- RuAl [Pm-3m], rearranged defect that replaces one Al with O: PBEsol (remark: not checked against measurements; it's magnetic in only some functionals) formation energy relative to that of off-center O on Al's site -0.57 eV